Simulation summary

With r2SCAN on r2SCAN+rVV10 geometries, we obtain for a free-standing (101) slab of polar orthorhombic (Pca21) Hf₀.₅Zr₀.₅O₂ with 8 cation layers (P ∥ c, alternating Hf/Zr planes, 2 H₂O(ads) per face and 1 H⁺ moved (P+ face → P− face) per 37 Å²) (remark: not checked against measurements; sensitive to the arrangement of H) an E_vac at the face with positive polarisation charge referenced to E_vac at the face with negative polarisation charge of 1.27 eV.
With r2SCAN+rVV10, we obtain for a free-standing (111) slab of polar orthorhombic (Pca21) ZrO₂ with 5 cation layers (c is the polar axis, 3 O exchanged for 2 N, 1× per 46 Å² on each surface) (remark: not checked against measurements; it may have no barrier to the lower form; only metastable) an E_vac at the face with positive polarisation charge referenced to E_vac at the face with negative polarisation charge of 0.17 eV and an IP − IP_bare (each from the bulk valence band edge and averaged over both faces) of -0.33 eV.
With LDA on r2SCAN+rVV10 geometries, we obtain for an isolated HfO₂(111) slab of 5 cation planes built from the cubic P4̄3m phase (at -6% biaxial strain, bare, held to its symmetry) (remark: not checked against measurements; keeps its phase only while its symmetry is held) an E_vac at the face with positive polarisation charge referenced to E_vac at the face with negative polarisation charge of -0.30 eV.